First-principles data

* rubidium sodium cadmium chloride RbNaCd₂Cl₆ (C2/c, no. 15): r²SCAN+rVV10 shortest Cd–Cl distance 2.41 Å, shortest Na–Cl distance 2.69 Å, shortest Rb–Cl distance 3.15 Å
* KNaPt(CN)₄·3H₂O (Cc, no. 9): r²SCAN+rVV10 shortest O–H distance 0.97 Å, shortest C–N distance 1.16 Å, shortest Pt–C distance 1.98 Å, shortest Na–O distance 2.35 Å, shortest K–O distance 2.75 Å
* alpha-RuI₃ (R3̄, no. 148): r²SCAN+rVV10 shortest Ru–I distance 2.67 Å
* strontium palladium arsenide SrPd₄As₆ (C2/c, no. 15): DFT (r2SCAN) shortest As–As distance 2.42 Å, shortest Pd–As distance 2.44 Å, shortest Sr–Pd distance 2.95 Å
* NaAu3HfTe4 (P-43m): r²SCAN+rVV10 shortest Hf–Te distance 2.72 Å, shortest Au–Te distance 2.78 Å, shortest Na–Te distance 2.90 Å
* C₉H₁₄N₄NiS₄ (P1̄, no. 2): r²SCAN+rVV10 shortest C–H distance 1.09 Å, shortest C–N distance 1.29 Å, shortest C–S distance 1.72 Å, shortest Ni–N distance 1.88 Å
* La-Pt-Ga compound La₂Pt₄Ga₅ (Fmmm, no. 69): DFT (r2SCAN) shortest Pt–Ga distance 2.51 Å, shortest La–Pt distance 3.16 Å
* Y-Sc-In-Al compound YScInAl (F4̄3m, no. 216): DFT (r2SCAN) shortest Sc–In distance 3.10 Å, shortest Y–Al distance 3.10 Å, shortest Y–In distance 3.10 Å
* Mg3In7 (C2/m): DFT (r2SCAN) shortest Mg–In distance 3.16 Å, shortest In–In distance 3.19 Å
* Ti-Rh-Cu compound Ti₄Rh₃Cu₄ (Immm, no. 71): DFT (r2SCAN) shortest Cu–Cu distance 2.54 Å, shortest Ti–Cu distance 2.60 Å, shortest Ti–Rh distance 2.60 Å
* Ba₃Br₅Cl (C2/c, no. 15): r²SCAN+rVV10 shortest Ba–Cl distance 3.23 Å, shortest Ba–Br distance 3.26 Å
* VZn2Al8 (C2/m): DFT (r2SCAN) shortest Zn–Zn distance 2.68 Å, shortest Zn–Al distance 2.72 Å, shortest Al–Al distance 2.73 Å, shortest V–Al distance 2.76 Å
* C₆H₂₀I₄N₂O₂Pb (P2₁/c, no. 14): r²SCAN+rVV10 shortest H–O distance 0.97 Å, shortest N–H distance 1.03 Å, shortest H–C distance 1.09 Å, shortest H–I distance 2.56 Å, shortest Pb–I distance 3.17 Å
* Ba2VO4Cl (Pbcm): DFT (r2SCAN) shortest V–O distance 1.71 Å, shortest Ba–O distance 2.72 Å, shortest Ba–Cl distance 3.15 Å
* Sc6Rh5Al7 (P63/mcm): DFT (r2SCAN) shortest Rh–Al distance 2.54 Å, shortest Sc–Rh distance 2.89 Å
* Ti-Nb-In compound Ti₆NbIn₃ (P2₁/m, no. 11): DFT (r2SCAN) shortest Ti–Nb distance 2.73 Å, shortest Ti–Ti distance 2.82 Å, shortest Ti–In distance 2.83 Å
* Rb₂TiSb₂Se₆ (C2/m, no. 12): r²SCAN+rVV10 shortest Ti–Se distance 2.59 Å, shortest Sb–Se distance 2.83 Å, shortest Rb–Se distance 3.38 Å
* Sc-Bi compound Sc₅Bi₃ (P6₃/mcm, no. 193): DFT (r2SCAN) shortest Sc–Bi distance 2.92 Å, shortest Sc–Sc distance 3.01 Å
* manganese titanium sulfide Mn₂TiS₄ (Cm, no. 8): DFT (r2SCAN) shortest Ti–S distance 2.37 Å, shortest Mn–S distance 2.44 Å
* cesium copper rhodium fluoride CsCuRhF₆ (Imma, no. 74): DFT (r2SCAN) shortest Cu–F distance 1.88 Å, shortest Rh–F distance 1.97 Å, shortest Cs–F distance 3.06 Å
* barium gold tin antimonide Ba₂Au₄SnSb₃ (P4̄m2, no. 115): r²SCAN+rVV10 shortest Au–Sb distance 2.71 Å, shortest Au–Sn distance 2.82 Å, shortest Ba–Au distance 3.59 Å
* rubidium lead vanadium oxide RbPbVO₄ (P2₁/m, no. 11): DFT (r2SCAN) shortest V–O distance 1.68 Å, shortest Pb–O distance 2.30 Å, shortest Rb–O distance 2.94 Å
* Sc₆GeAs₅ (C2/m, no. 12): DFT (r2SCAN) shortest Sc–As distance 2.73 Å, shortest Sc–Ge distance 2.75 Å
* KRaP (Pnma): r²SCAN+rVV10 shortest Ra–P distance 3.29 Å, shortest K–P distance 3.39 Å